HSE06 (relaxed in HSE06) run on N on O's site in amorphous InGaZnO4 of low density (5.24 g/cm³), at an O site originally bonded to Ga at 1.82 Å, Zn at 1.90 Å, In at 2.11 Å (remark: a learned potential made the glass; not checked against measurements, and a related check on crystals missed; the RPA puts such levels lower in energy; one site in one model; includes a lasting rearrangement of the glass) finished: Ec − ε(-1/+1) = 1.25 eV